Calculated properties

According to r2SCAN shifted to the HSE06 gap, AcHSe (P63/mmc) has an ordinary refractive index at 589 nm of 2.61 and a refractive index n in the crystallographic c direction at λ = 589 nm of 2.60.
According to r2SCAN+U shifted to the HSE06 gap, rhombohedral MgNi<sub>4</sub>O<sub>8</sub> (#166) has an ordinary refractive index at 589 nm of 2.99 and a refractive index n in the crystallographic c direction at λ = 589 nm of 2.53.
At the r2SCAN+rVV10 shifted to the HSE06 gap level, triclinic CdB<sub>3</sub>O<sub>3</sub>(OH)<sub>5</sub>·H<sub>2</sub>O (#2) shows a refractive index (589 nm, 39° from c) of 1.57, a refractive index (589 nm, 51° from c) of 1.60 and a refractive index at 589 nm for light polarized at 23° to b of 1.62.
According to r2SCAN+U+rVV10 shifted to the HSE06 gap, CsCrH2F6 (C2/c) has a n (E ∥ a, λ = 589 nm) of 1.45, a RI (λ = 589 nm, ⊥ ab plane) of 1.49 and a refractive index along the b axis at 589 nm of 1.50.
At the r2SCAN+U shifted to the HSE06 gap level, triclinic MnVO(PO<sub>4</sub>) (#2) shows a refractive index at 589 nm for light polarized at 20° to b of 1.82, a refractive index (589 nm, 37° from c) of 1.89 and an index of refraction at 589 nm approximately perpendicular to the bc-plane of 1.94.
According to r2SCAN shifted to the HSE06 gap + spin-orbit coupling, Rb2Tl3NpS6 (C2/m) has a real part of the refractive index at 589 nm with the electric field 5° off the a axis of 2.83, a refractive index along the b axis at 589 nm of 2.84 and a principal refractive index at 589 nm (axis nearly normal to the ab plane) of 3.23.
According to r2SCAN shifted to the HSE06 gap + spin-orbit coupling, orthorhombic KTl<sub>4</sub>I<sub>5</sub> (#71) has a n (E ∥ a, λ = 589 nm) of 2.53, a refractive index along the b axis at 589 nm of 2.59 and a refractive index n in the crystallographic c direction at λ = 589 nm of 2.53.
According to r2SCAN shifted to the HSE06 gap, orthorhombic BaY<sub>2</sub>CuO<sub>5</sub> (#62) has a n (E ∥ a, λ = 589 nm) of 2.07, a refractive index along the b axis at 589 nm of 2.06 and a refractive index n in the crystallographic c direction at λ = 589 nm of 1.98.
According to r2SCAN shifted to the HSE06 gap, KLi2Sb3S6 (C2/m) has a real part of the refractive index at 589 nm with the electric field 28° off the a axis of 2.99, a refractive index along the b axis at 589 nm of 3.49 and a refractive index (589 nm, 39° from c) of 3.64.
According to r2SCAN+rVV10 shifted to the HSE06 gap, tetragonal Rb<sub>2</sub>CuCl<sub>4</sub> (#123) has an ordinary refractive index at 589 nm of 1.74 and a refractive index n in the crystallographic c direction at λ = 589 nm of 1.54.
According to r2SCAN shifted to the HSE06 gap, tetragonal GdDyZn<sub>2</sub>As<sub>2</sub>O<sub>2</sub> (#99) has an ordinary refractive index at 589 nm of 3.54 and a refractive index n in the crystallographic c direction at λ = 589 nm of 3.20.
At the r2SCAN shifted to the HSE06 gap level, scheelite-type AgTcO<sub>4</sub> shows an ordinary refractive index at 589 nm of 2.62 and a refractive index n in the crystallographic c direction at λ = 589 nm of 2.50.